First-principles data

formula & symmetry & method & remark & calculated optical absorption edge minus bandgap [eV] & Δn at 589 nm & 589 nm refractive index \\
\hline
Dy9H11S8 & R-3m & an independent-particle absorption spectrum (r²SCAN+rVV10, shifted to HSE06's gap) & 4f levels left out & 0.12 & 0.149 & 2.74 \\